Simulation summary

reaction Al(CH3)2Cl* → Al(CH3)Cl* + CH3* on Al-terminated RuAl(100) precovered with 2.5 acac per nm², 1.61 nm² cell, acac: acetylacetonate by optB88-vdW//rev-vdW-DF2 (remark: the same calculation in rev-vdW-DF2 missed its lab check on clean surfaces' barriers; the saddle has no imaginary mode on a rigid slab) => activation energy from the adsorbed reactant 1.11 eV
elementary step HCHO* → CH2* + O* at the Si/Ti-terminated (0001) surface of Ti5Si3 by rev-vdW-DF2 (remark: this method missed its lab check; the program warned about an electronic state) => activation energy from the adsorbed reactant 0.56 eV, transition-state level on the energy profile, with the gas-phase reactant as zero -2.60 eV